{"formula": "amorphous InGaZnO4", "case": "In atom (bonded to 6 O; 2.97 Å from the defect) at interstitial H (charge -1; as H on metal; nearest metals Ga at 1.6 Å, Zn at 1.8 Å, Ga at 2.9 Å, In at 3.0 Å and Ga at 3.2 Å)", "xc": "LAK on r2SCAN geometries", "remark": "such values missed their lab check, which had only other elements; a learned potential made the glass; usually not the lowest form at this charge", "C_Q(¹¹⁵In) [MHz]": 103}